Al5As2Sb3 (Cm), P substituting for Sb (site 2 of 2), 1 in 9 by DFT-r2SCAN → length of lattice vector a 7.254 Å, lattice constant b 20.98 Å, lattice constant c 4.190 Å, mean dopant–neighbour distance over the 4 closest atoms 2.417 Å, per-atom volume change ΔV/V_0 -2.388 %
LaNiCuSi2 (P4/nmm), (100) surface, 8.2 Å film by DFT-r2SCAN → surface formation energy 1.52 J m⁻²
rhombohedral perovskite LaNiO3, Rh substitutional on Ni, dopant: Rh, 12.5% by DFT-PBEsol → DOS near E_F (about ±0.4 eV) 0.419 states/eV per atom, near-E_F spin polarization -3.75 %, M_tot per cell 1.143 μ_B, largest local spin magnetic moment μ_spin 0.156 μ_B
Cu5Ga2Mg (P4/mmm) by DFT-r2SCAN → DOS near E_F (about ±0.4 eV) 0.245 states/eV per atom
AgF8GaNi2 (010) (Cmmm), film 10.1 angstroms in thickness by DFT-r2SCAN → net magnetic moment μ 0.33 μB/atom
fcc Ru (110), film 8.0 angstroms in thickness by AM05 (remark: doubtful: it includes the strain energy of another functional's geometry) → surface formation energy 3.28 J m⁻²
AgMnO2 (100) (C2/m), film 10.7 angstroms in thickness by r2SCAN+rVV10 (remark: not the ground state) → ionization potential 5.00 eV
CdMg2S2Se (100) (Cmc2_1), film 6.2 angstroms in thickness by HISS → E_vac − E_CBM 2.95 eV
Hf2Nb2S10Zr (P3m1), neutral Li interstitial, calculated in a cell of 45 atoms by r2SCAN+D3(BJ) → DOS near E_F (about ±0.4 eV) 0.366 states/eV per atom
La2O7Ti2, slab model of the (110) surface, ~12 Å thick, indexed on the ordered crystal's axes, outermost O replaced by Se by HISS → ionization potential 7.21 eV
Mg5Ni (P4/mmm) by r2SCAN+rVV10 → DOS near E_F (about ±0.2 eV) 0.395 states/eV per atom
InScAl2O6 (Cm) by DFT-r2SCAN → directionally averaged hole effective mass (harmonic mean) 2.676 mₑ
GeHfV (001) (P4/nmm), film 7.2 angstroms in thickness by DFT-r2SCAN → work function 3.15 eV
AlAs2Ga5Sb4 (Pm) by r2SCAN+SOC → E_f -0.29 eV/atom
delta-MoN (P6_3mc), Li substitutional on Mo (site 1 of 2), on 1 of 16 sublattice sites by r2SCAN+SOC (remark: doubtful: a reported test of magnetic order or of stability may not show what is said of it) → substitution energy E_sub -0.75 eV
MnSi2 (I4/mmm) by DFT-PBEsol → E_f -0.44 eV/atom
CuGa2Sc (Cmcm) by DFT-PBEsol → E_f -0.52 eV/atom
V2Se3 (Cm), Ti substituting for V (site 2 of 3), 1 in 12 by DFT-HSE06 (remark: doubtful: it includes the strain energy of another functional's geometry) → substitution energy E_sub -10.17 eV
AgPt3 (P-6m2) by DFT-HSE06 → DOS near E_F (about ±0.4 eV) 0.700 states/eV per atom
N3Y4 (11-20) (R-3m), film 5.2 angstroms in thickness by r2SCAN+D3(BJ)-ATM (remark: doubtful: it includes the strain energy of another functional's geometry) → surface formation energy 2.05 J m⁻²
CuPt2Si2Sr (P-3m1) by MACE-MPA-0 (machine-learned potential) → compression modulus 100 GPa
CaPb4Se3Te2 (Cm) by DFT-r2SCAN → E_f -0.89 eV/atom
Hf2N4TiZr (P4mm), C substitutional on N (next to 1 Hf, 1 Ti and 4 Zr), on 1 of 16 sublattice sites by DFT-PBEsol → DOS near E_F (about ±0.4 eV) 0.345 states/eV per atom
Cl6HfLi2, Br substitutional on Cl in a sheet, on 1 of 24 sublattice sites by DFT-HSE06 → ionization potential 8.77 eV